Computed values

rev-vdW-DF2 run on monoclinic ZrTaSnS6 (space group Cm) finished: density of states within about 0.2 eV of the Fermi energy = 0.255 states/eV per atom